Computed values

According to DLPNO-CCSD(T)/CBS//B3LYP-D4 plus ωB97M-V/SMD solvation, the aqueous oxidation of the Si-H bond of Si(SiH3)3-H (a cluster model of silicon) by Cl2 (3 further explicit waters, etchant at 1 mol/L) (remark: this method missed its lab check) has a Gibbs free energy of association of the separated reactants into the reactant complex at 25 °C of 31.6 kJ mol⁻¹ and a Gibbs free energy of the product complex relative to the separated reactants at 25 °C of -278.1 kJ mol⁻¹.
At the r2SCAN-D4/SMD//B3LYP-D4 level, aqueous Ge-Si oxidation by CH3CO3H (SiGe cluster model: Ge(OH)F<sub>2</sub>-SiH<sub>3</sub>) (3 more waters included explicitly, 1 mol dm⁻³ etchant, oxidation proceeds stepwise) (remark: this method missed its lab check) shows a Gibbs free energy of association of the separated reactants into the reactant complex at 25 °C of 15.2 kJ mol⁻¹, a Gibbs energy of the first intermediate relative to the separated reactants (with the bond broken and nothing in its place, 25 °C) of -8.0 kJ/mol, a free energy of the second transition state (2 hydrogen transfers) with respect to the isolated reactants at 25 °C of -12.4 kJ mol⁻¹, a Gibbs free energy of the second intermediate (bond cleaved, nothing in its place) relative to the separated reactants at 25 °C of -23.7 kJ mol⁻¹, a Gibbs energy of the third transition state relative to the separated reactants (2 Ge-O bonds form, O-O breaks and H transfer, 25 °C) of -14.4 kJ/mol and a Gibbs free energy of the product complex relative to the separated reactants at 25 °C of -422.3 kJ mol⁻¹.
According to ωB97M-V/C-PCM//B3LYP-D4, Si–N bond scission in aqueous SiF<sub>3</sub>-N(CH<sub>3</sub>)SiH<sub>3</sub>, a molecular model of SiCN, by H2O with the aid of H<sub>3</sub>PO<sub>4</sub> (3 extra explicit H2O, [etchant] = 1 M, associative pathway) (remark: this method missed its lab check) has a Gibbs free energy of association of the separated reactants into the reactant complex at 25 °C of 26.8 kJ mol⁻¹, a first transition-state free energy referenced to the reactants at infinite separation (silicon–oxygen bond formation, 25 °C) of 36.8 kJ mol⁻¹, a ΔG of the first intermediate (adduct) vs. separated reactants at 25 °C of 22.5 kJ mol⁻¹, a free energy of the second transition state (2 hydrogen transfers) with respect to the isolated reactants at 25 °C of 46.2 kJ mol⁻¹, a ΔG(separated reactants → adduct Int2) at 25 °C of -14.8 kJ mol⁻¹ and a G(TS3, Si-O forming) − G(separated reactants) at 25 °C of 1.8 kJ mol⁻¹.
According to ωB97M-V/C-PCM//B3LYP-D4, F⁻-assisted H<sub>2</sub>O<sub>2</sub> oxidation of the Si–H bond in Si(SiH<sub>3</sub>)F<sub>2</sub>-H in water (Si cluster model) (+3 explicit H2O, [preassociated etchant] = 1 M, stepwise oxidation) (remark: this method missed its lab check) has a Gibbs free energy of association of the separated reactants into the reactant complex at 25 °C of 13.6 kJ mol⁻¹, a ΔG at 25 °C from the separated reactants to the first transition state (Si–O bond formation with hydrogen transfer) of 29.6 kJ mol⁻¹, a ΔG of the adduct intermediate with respect to the separate reactants at 25 °C of 1.2 kJ mol⁻¹, a Gibbs energy of the second transition state relative to the separated reactants (Si-F forms, H-O forms, Si-H breaks, O-O breaks and H transfer, 25 °C) of 60.7 kJ/mol and a Gibbs free energy of the product complex relative to the separated reactants at 25 °C of -476.9 kJ mol⁻¹.
According to LC-ωPBE-D3(BJ)/SMD//B3LYP-D4, the aqueous cleavage of the Ge-O bond of Ge(GeH3)(OH)2-OGeH3 (a cluster model of germanium's native oxide) by water (microsolvated by 3 additional waters, in pure water, associative channel) (remark: this method missed its lab check) has a Gibbs free energy of association of the separated reactants into the reactant complex at 25 °C of 17.4 kJ mol⁻¹, a relative Gibbs free energy of TS1 (Ge-O bond forming and 2 H transfers, 25 °C, separated reactants set to zero) of 91.6 kJ mol⁻¹, a ΔG of the adduct intermediate with respect to the separate reactants at 25 °C of 44.3 kJ mol⁻¹ and a Gibbs free energy of the product complex relative to the separated reactants at 25 °C of 21.6 kJ mol⁻¹.
At the r2SCAN-D4/SMD//B3LYP-D4 level, the aqueous cleavage of the Si-O bond of SiF3-OAs(OH)2 (a cluster model of arsenic-doped oxide) by water (helped by H3PO4) (3 extra explicit H2O, [etchant] = 1 M, associative pathway) (remark: this method missed its lab check) shows a Gibbs free energy of association of the separated reactants into the reactant complex at 25 °C of 10.8 kJ mol⁻¹.
According to LC-ωPBE-D3(BJ)/SMD//B3LYP-D4, aqueous-phase Zn–O bond scission by HCl in the Zn(OH)(H<sub>2</sub>O)<sub>2</sub>–OIn(OH)<sub>2</sub>(H<sub>2</sub>O) cluster model of In-, Ga-, Zn- or Sn-based oxides (IGZO, ITO, etc.) (explicit solvation by 3 extra waters, 1 molar etchant in preassociated form, bond from metal to entering group formed first) (remark: this method missed its lab check; includes the metal's uptake of water; the metal may hold too few waters; forms with a further bridge, which can be much lower, were left out) has a Gibbs free energy of association of the separated reactants into the reactant complex at 25 °C of -65.1 kJ mol⁻¹, a first transition-state free energy referenced to the reactants at infinite separation (zinc–chlorine bond formation, 25 °C) of -53.1 kJ mol⁻¹, a G(intermediate) − G(separated reactants) at 25 °C (bond intact, new non-aqua ligand on the metal) of -95.0 kJ mol⁻¹, a relative Gibbs free energy of transition state 2 vs. separated reactants, Zn–O bond forming and Zn–O bond breaking, at 25 °C of -48.6 kJ mol⁻¹ and a Gibbs free energy of the product complex relative to the separated reactants at 25 °C of -80.0 kJ mol⁻¹.
According to ωB97M-V/C-PCM//B3LYP-D4, the aqueous cleavage of the Al-P bond of AlCl2(H2O)-PH2 (a cluster model of AlP) by H3PO4 (3 further explicit waters, etchant at 1 mol/L, a path on which the metal first binds the new group) (remark: this method missed its lab check; includes the metal's uptake of water; the metal may hold too few waters) has a Gibbs free energy of association of the separated reactants into the reactant complex at 25 °C of -10.9 kJ mol⁻¹, a relative Gibbs free energy of transition state 1 (H transfer, 25 °C, separated reactants = 0) of -8.5 kJ mol⁻¹, a ΔG<sub>INT1</sub> vs. separate reactants (bond unbroken, no new ligand other than H2O on the metal, 25 °C) of -89.8 kJ mol⁻¹, a Gibbs free energy change at 25 °C from the separated reactants to the second intermediate, with the bond intact and a new non-water ligand on the metal center of -58.8 kJ mol⁻¹, a ΔG(TS3, H transfer) vs. separated reactants at 25 °C of -54.2 kJ mol⁻¹ and a G(INT3) − G(separated reactants) at 25 °C with the bond intact and a new non-water group bound to the metal of -118.2 kJ mol⁻¹.